DFT results

Crystal; Symmetry; Method; ΔEf [eV atom⁻¹]
ordered Sn0.5Ge0.5Te; Pm, monoclinic; r²SCAN+rVV10; -0.14